PBEsol gives H atoms randomly occupying interstitial sites in W in Im$\bar{3}$m, No. 229 (defect-to-lattice-site ratio 6.0:100) a typical H–H NN distance of 3.72 Å, a typical distance d(H–W) to the closest W atom of 1.83 Å and a typical W–W NN distance of 2.70 Å.